* amorphous InGaZnO4, 24 Zn atoms, defect-free, quenched sample 3: DFT-r2SCAN (remark: not checked against measurements; a learned potential made the glass) initial-state Zn 1s core-level shift (CLS) from the mean binding energy of all Zn sites, averaged over the 14 with 4 O nearest neighbours 0.03 eV, initial-state Zn 1s core-level shift (CLS) from the mean binding energy of all Zn sites, averaged over the 9 with 5 O nearest neighbours -0.07 eV
* a-InGaZnO (In:Ga:Zn = 10:1:1), 6 Zn atoms, defect-free, quenched sample 4: DFT-r2SCAN (remark: not checked against measurements; a learned potential made the glass) initial-state Zn 1s core-level shift (CLS) from the mean binding energy of all Zn sites, averaged over the 4 with 4 O nearest neighbours 0.03 eV